First-principles data

According to DFT (PBEsol), Ni₆Cd₂HgPb₃ (No. 187) (remark: doubtful: it includes the strain energy of another functional's geometry) has an energy of mixing from Ni2CdPb and Ni2HgPb in the P-6m2 structure of 1.598 meV/atom.